Calculated properties

A neutral missing Cu atom (site 2 of 3) in AuCu5 [Cmmm] (36-site supercell, μ_Au at the Au-rich limit) was studied in PET-MAD-S 1.6 (machine-learned potential), where its E_f equals 1.04 eV. Within LDA, a (11-20)-oriented surface of V2SnO6 [P-31m] (9.7 Å thin film) is found to have a N(E) within ~0.2 eV of E_F of 0.231 states/eV per atom, a spin polarization near E_F of 50.16 % and a largest local spin magnetic moment μ_spin of 0.700 μB.